Simulation summary

| compound | symmetry | system | functional | remark | result |
|---|---|---|---|---|---|
| SiO2(101) surface (α-cristobalite) bearing 4.9 OH/nm² as single silanols | - | reaction O-SiH2(NHtBu)* + OH → O-SiH(NHtBu)(OH)* + H (ligand's substitution by a radical; following O-H* + SiH2(NHtBu)2 → O-SiH2(NHtBu)* + tBuNH2; the grafted Si is bonded to one O of the surface), lateral cell area of 1.63 nm² | ωB97M-V//r2SCAN+rVV10 | not checked against measurements; other bonds change too | reaction energy with both reactants and products at infinite separation -0.16 eV |
| non-crystalline HfO2 carrying 6.7 OH per nm² of surface | - | C atom (in a molecule with no bond to the surface; bonded to 2 H and 2 C; one of 2 alike) of intact adsorbed Ru(EtCp)2, surface coverage 0.84 nm⁻² | PBEsol ΔSCF on r2SCAN+rVV10 geometries | not checked against measurements; one small patch, and a learned potential made the glass | core-level C 1s binding-energy shift (relative to C bonded to 2 H and 2 C in gaseous Ru(EtCp)2) -0.81 eV |
| a-InZnO (In:Zn = 1:3) | - | O atom (bonded to 1 In and 3 Zn; 3.90 Å from the defect) at an O vacancy holding two H (charge +2; as one H on metal and a hydroxyl; the missing O was bonded to 4 Zn; nearest metals Zn at 1.9 Å, Zn at 1.9 Å, Zn at 2.1 Å, Zn at 3.2 Å and Zn at 3.4 Å) | DFT (r2SCAN) | not checked against measurements; a learned potential made the glass; without the cell's charged background, about 0.2 eV higher per unit of positive charge; with the core hole its sign may differ | O 1s binding energy shift without final-state effects, relative to the O average in the defect-free film 0.43 eV; initial-state O 1s core-level binding energy shift relative to the same atom in the defect-free structure -0.06 eV |
| reaction Ti(C6H6)2* → Ti(cyclo[CCHCHCHCHCH])(C6H6)* + H* on Si-terminated C54-TiSi2(111) precovered with 7.7 CH3 per nm² | - | lateral cell area: 1.82 nm² | rev-vdW-DF2 | this method missed its lab check on clean surfaces' barriers; the surface itself rearranges; the layer rearranges into a higher form than its reference, and a lower one may exist; the barrier may be too low, as DFT didn't follow the whole path | transition-state energy relative to the adsorbed reactant 2.31 eV; transition-state energy relative to the gas-phase reactant 1.78 eV |
| gaseous Rh(chd) | - | name: (1,3-cyclohexadiene)rhodium | binary-encounter-Bethe (BEB) theory on G0W0 levels//ωB97X-D3(BJ) | not checked against measurements | total ionisation cross section σ_ion for 50 eV electrons 24.6 Å²; total ionisation cross section σ_ion for 70 eV electrons 25.4 Å²; total ionisation cross section σ_ion for 100 eV electrons 24.4 Å²; total ionisation cross section σ_ion for 200 eV electrons 19.2 Å²; total ionisation cross section σ_ion for 500 eV electrons 11.2 Å²; total ionisation cross section σ_ion for 1000 eV electrons 6.80 Å² |
| a-InZnO (In:Zn = 2:1) | - | O atom (bonded to 2 In and 1 Zn; to 2 In and 2 Zn without the defect; 2.56 Å from the defect) at an O vacancy (charge +2; the missing O was bonded to 2 In and 1 Zn; nearest metals In at 2.1 Å, Zn at 2.4 Å, In at 3.0 Å, Zn at 3.0 Å and In at 3.2 Å) | LAK on r2SCAN geometries | such values missed their lab check; a learned potential made the glass; includes a lasting rearrangement of the glass | ¹⁷O C_Q 5.13 MHz |
| uncoated NiAl(110) substrate | - | ordered monolayer of the phosphonic acid C2H7O3P (R-PO(OH)2 → RPO3H* + ½ H2, R = ethyl), 4.33 × 10¹⁴ molecules/cm², 1 per cell | optB88-vdW on rev-vdW-DF2 geometries | not checked against measurements | monolayer formation energy per molecule from the uncoated substrate and the vapor (negative values favorable) -2.68 eV |
| amorphous In-Ga-Zn oxide (In:Ga:Zn = 1:3:6) | - | Zn atom (bonded to 4 O at 1.93 to 1.97 Å), defect-free, quenched sample 7 | HSE06 on r2SCAN geometries | such values missed their lab check; a learned potential made the glass | ⁶⁷Zn quadrupole coupling constant (C_Q) 10.2 MHz |
| germanium (111), monolayer hydrogen-terminated (one H per top Ge atom), after 2.4 H per nm² are replaced by fluorine | - | A = 1.25 nm² per surface cell | r2SCAN+rVV10 | - | total number of ruptured back bonds in the cell 0 |
| β-Ga2O3 | - | N–vacancy defect pair (N_O–V_O), O sites: CN = 4 to Ga, d_avg = 2.01 Å, and CN = 3 to Ga, d_avg = 1.87 Å, M = 1 μB (q = +2), 0 μB (q = +1), metastable at q = +1 | r2SCAN + one-dimensional multiphonon theory with HSE06 coupling | other routes probably dominate; such values missed their lab check badly, and real capture can be far faster | σn (direct multiphonon, 300 K, q = +2) 1.3e-15 cm² |
| theta-Al2O3 | C2/m | Hf–Si defect pair (Hf_Al–Si_Al), energetically preferred configuration in each charge state | hybrid DFT (HSE06) | not checked against measurements | (-1/-2) CTL above the VBM 6.28 eV; ∂(ε(-1/-2) − E_VBM)/∂P 11 meV/GPa; rate of change with pressure of EC − ET for the (-1/-2) level 35 meV/GPa |
| reaction MoH2Cp2* → MoH2(cyclo[CCHCHCHCH])(Cp)* + H* on Mo(321) precovered with 1.8 (Cp) per nm² | - | lateral cell area: 1.67 nm² | r2SCAN+rVV10//rev-vdW-DF2 | the same calculation in rev-vdW-DF2 missed its lab check on clean surfaces' barriers | difference in gas-referenced transition-state energy between the covered and clean surfaces (covered − clean) 1.37 eV |